Calculated properties

According to HSE06, with r2SCAN's spin-orbit correction, orthorhombic strontium cerate has a computed energy gap of the photodiode's absorbing layer of 4.03 eV.

At the r2SCAN+rVV10 level, the (11-23) surface of Zn3Al2S6 (space group R3) shows a γ_surf of 0.76 J/m^2.

According to MPB, on r2SCAN with the gap of HSE06, Mg3MoN4 (space group Pmn2_1) has a min. pitch of two adjacent waveguides operating at 532 nm of 673 nm.

According to r2SCAN with the gap of HSE06, with independent particles, Tb5Ru2O12 (space group C2/m) has a film k at 193 nm of 0.54 and a film n at 193 nm of 2.43.

According to r2SCAN+D4, Ac4Ir2Cl (space group R-3m) has a net magnetization of 0.00 μB/atom.

According to perturbation theory (r2SCAN), CdZn4Se4S (space group Imm2) has a high-frequency dielectric constant used as input to AMSET of 6.2.

At the r2SCAN+rVV10 level, PtAu2Sn4 (space group R-3m) shows a cell volume per atom of 22.7 Å^3/atom.

At the r2SCAN, for the best-conducting or the mean polarisation level, Zr4N3 (space group C2/m) (remark: above a zero of ε1 at 0.72 eV that is too damped to count) shows an energy of the first plasmon for the polarisation of highest conductivity or averaged over polarisations of 15.16 eV.